Simulation summary

With PET-OMat-S (machine-learned potential), we obtain for CuCo₂Si₂ [R3m] (remark: without LO-TO splitting) a maximum zone-center phonon frequency (no LO-TO splitting) of 369 cm-1. Calculations on B₂S₂O₉ [C2] (+1% biaxial strain parallel to (001)) with rev-vdW-DF2 yield an average electron effective mass of 0.68 m0. Calculations on Fe4ZnGa3 [R-3m] with HSE06 (remark: doubtful: the run may have ended in a false, metastable or unconverged electronic or spin state) yield a net spin moment of 1.23 μB/atom. Calculations on YScTa2O8 [I-4] with PBEsol yield a computed Eg of 3.86 eV.